Computed values

Within r2SCAN meta-GGA, cubic Mg-Fe compound MgFe<sub>5</sub> (F-43m, #216) is found to have a Mg local moment of -0.19 Bohr magnetons.
Within r2SCAN+U, monoclinic V<sub>3</sub>O<sub>5</sub>F<sub>3</sub> (Cc, #9) is found to have a magnetic moment of 0.18 μB per atom.
La2O(CN2)2 (C2/c) was studied in r2SCAN meta-GGA, where its electric field gradient V<sub>zz</sub> at La equals -12.7 ×10²¹ V/m², its (V<sub>xx</sub> − V<sub>yy</sub>)/V<sub>zz</sub> at the La site equals 0.81, its absolute value of eQV_zz/h at the lanthanum nucleus equals 63.2 MHz, its highest NQR transition frequency for La equals 12.6 MHz, its electric field gradient V<sub>zz</sub> at C equals -4.09 ×10²¹ V/m² and its (V<sub>xx</sub> − V<sub>yy</sub>)/V<sub>zz</sub> at the C site equals 0.07.
tetragonal HgRb<sub>2</sub>Cl<sub>2</sub>F<sub>2</sub> (I4/mmm, #139) was studied in HSE06 hybrid DFT, where its calculated E<sub>gap</sub> equals 3.62 eV.